Cd4Ti4B7 [P-3m1, no. 164] by r2SCAN meta-GGA => area-weighted mean surface energy from the Wulff construction 0.64 J m⁻², Wulff area fraction of the main facet family 81 %, particle flatness (Wulff model) 8.76, elongation of the crystal's equilibrium form 1, equilibrium morphology sphericity 0.48
Ca3N2 [P-1, no. 2] by r2SCAN meta-GGA (remark: with most of the surface rearranged) => area-weighted mean surface energy from the Wulff construction 0.68 J m⁻², Wulff area fraction of the main facet family 50 %, particle flatness (Wulff model) 2.04, elongation of the crystal's equilibrium form 1.13, equilibrium morphology sphericity 0.80, nanoparticle formation energy (size 5 nm) -0.787 eV/atom
CrKCs2F6 [Fm-3m, no. 225] by r²SCAN+U => area-weighted mean surface energy from the Wulff construction 0.41 J m⁻², Wulff area fraction of the main facet family 41 %, particle flatness (Wulff model) 1, elongation of the crystal's equilibrium form 1, equilibrium morphology sphericity 0.96, nanoparticle formation energy (size 5 nm) -3.095 eV/atom
AlMg2LiTeSe3 [R-3m, no. 166] by r²SCAN+rVV10 => area-weighted mean surface energy from the Wulff construction 0.31 J m⁻², Wulff area fraction of the main facet family 67 %, particle flatness (Wulff model) 3.59, elongation of the crystal's equilibrium form 1, equilibrium morphology sphericity 0.69, nanoparticle formation energy (size 5 nm) -1.102 eV/atom
MgZr3N4 [Pm-3m], face: (5 1 1) by r2SCAN meta-GGA => area-weighted mean surface energy from the Wulff construction 1.51 J m⁻², Wulff area fraction of the main facet family 100 %, particle flatness (Wulff model) 1, elongation of the crystal's equilibrium form 1, equilibrium morphology sphericity 0.81, nanoparticle formation energy (size 5 nm) -1.649 eV/atom
CrB-type IrTh by r2SCAN meta-GGA => area-weighted mean surface energy from the Wulff construction 1.26 J m⁻², Wulff area fraction of the main facet family 52 %, particle flatness (Wulff model) 1.08, elongation of the crystal's equilibrium form 1.05, equilibrium morphology sphericity 0.90, nanoparticle formation energy (size 5 nm) -0.843 eV/atom